Q: What does transition-state theory on ωB97M-V//r2SCAN+rVV10 give for the reaction O-GaEt2* + O3 → O-GaEt(CH2CH2-OOOH)* (oxidant's insertion; following O-H* + GaEt3 → O-GaEt2* + C2H6; the grafted Ga is bonded to one O and one OH of the surface) on α-cristobalite SiO2(101) with 4.9 single silanols per nm² (1.63 nm² cell) (remark: not checked against measurements; a higher saddle may lie on the way; a lower path may exist; an electron probably moves on adsorption; one determinant describes ozone poorly; the surface has already gained unpaired spins)?
A: The log10 of the rate coefficient in s⁻¹ for crossing the barrier out of the adsorbed state at 100 °C is -2.3, the log10 of the rate coefficient in s⁻¹ for crossing the barrier out of the adsorbed state at 200 °C is 0.7, the log10 of the rate coefficient in s⁻¹ for crossing the barrier out of the adsorbed state at 300 °C is 2.6 and the log10 of the rate coefficient in s⁻¹ for crossing the barrier out of the adsorbed state at 400 °C is 3.9.